* amorphous InGaZnO4 (a-InGaZnO4), O atom (bonded to 1 Ga and 2 Zn; 2.13 Å from the defect) at interstitial H (charge -1; as a hydroxyl; nearest metals Zn at 2.4 Å, Zn at 2.6 Å, In at 2.8 Å, In at 2.8 Å and In at 2.9 Å): LAK on r2SCAN geometries (remark: such values missed their lab check; a learned potential made the glass; it may ionize in a larger cell; metals trap two of the electrons, and in HSE06 such forms are almost never as stable as charge +1) nuclear quadrupole coupling constant C_Q of ¹⁷O 4.55 MHz
* amorphous In-Ga-Zn-O (In:Ga:Zn = 2:1:1), O atom (bonded to 2 In and 1 Zn at 1.92 to 2.11 Å), no defects, quench #4: DFT-r2SCAN (remark: such values missed their lab check; a learned potential made the glass) nuclear quadrupole coupling constant C_Q of ¹⁷O 4.04 MHz, EFG tensor asymmetry 0.80
* amorphous In-Ga-Zn-O (In:Ga:Zn = 1:1:2), O atom (bonded to 2 Ga and 1 Zn; 3.39 Å from the defect) at an O vacancy (charge +2; the missing O was bonded to 1 In, 1 Ga and 2 Zn; nearest metals Zn at 2.4 Å, In at 2.5 Å, Zn at 2.7 Å, Zn at 2.9 Å and Ga at 3.0 Å): LAK on r2SCAN geometries (remark: such values missed their lab check; a learned potential made the glass; includes a lasting rearrangement of the glass) nuclear quadrupole coupling constant C_Q of ¹⁷O 4.71 MHz
* amorphous In-Ga-Zn-O (In:Ga:Zn = 1:3:6), O atom (bonded to 2 Ga and 1 Zn; 3.13 Å from the defect) at an O vacancy holding one H (charge -1; as H on metal; the missing O was bonded to 1 Ga and 3 Zn; nearest metals Ga at 1.7 Å, Zn at 2.0 Å, Zn at 2.7 Å, Zn at 3.1 Å and Zn at 3.2 Å): HSE06 on r2SCAN geometries (remark: such values missed their lab check; a learned potential made the glass; it may ionize in a larger cell; metals trap two of the electrons, and in HSE06 such forms are almost never as stable as charge +1) nuclear quadrupole coupling constant C_Q of ¹⁷O 6.07 MHz
* amorphous In-Ga mixed oxide with a molar In-to-Ga ratio of 3:1, O atom (bonded to 3 In; 2.66 Å from the defect) at an O vacancy (charge 0; the missing O was bonded to 2 In and 1 Ga; nearest metals Ga at 1.6 Å, In at 2.0 Å, In at 2.6 Å, In at 2.9 Å and In at 3.7 Å): DFT-r2SCAN (remark: such values missed their lab check; a learned potential made the glass) nuclear quadrupole coupling constant C_Q of ¹⁷O 3.66 MHz, EFG tensor asymmetry 0.73
* amorphous In-Ga-Zn-O (In:Ga:Zn = 4:1:1), O atom (bonded to 2 In and 2 Ga; 3.66 Å from the defect) at an O vacancy holding one H (charge +1; as H on metal; the missing O was bonded to 2 In, 1 Ga and 1 Zn; nearest metals Ga at 2.0 Å, Zn at 2.2 Å, In at 2.4 Å, In at 2.6 Å and In at 2.8 Å): DFT-r2SCAN (remark: such values missed their lab check; a learned potential made the glass) nuclear quadrupole coupling constant C_Q of ¹⁷O 2.74 MHz, EFG tensor asymmetry 0.29
* amorphous In-Zn mixed oxide with a molar In-to-Zn ratio of 5:1, O atom (bonded to 3 In and 1 Zn; 3.11 Å from the defect) at an O vacancy (charge +2; the missing O was bonded to 1 In and 2 Zn; nearest metals In at 2.4 Å, Zn at 2.4 Å, Zn at 2.7 Å, In at 3.6 Å and In at 3.7 Å): LAK on r2SCAN geometries (remark: such values missed their lab check; a learned potential made the glass) nuclear quadrupole coupling constant C_Q of ¹⁷O -1.82 MHz